At the DD-PBE0 on HSE06 geometries level, Pd replacing Zn in wurtzite zinc oxide (charge -1, spin 1/2, about Cs symmetry, nucleus: Zn with 4 O at 1.97 to 1.98 Å, 5.05 Å from the atom with the most spin) (remark: the isotropic part lacks core polarization) shows an isotropic ⁶⁷Zn hyperfine coupling a of 3.16 MHz and an axial ⁶⁷Zn hyperfine coupling b (A∥ = a + 2b) of 0.28 MHz.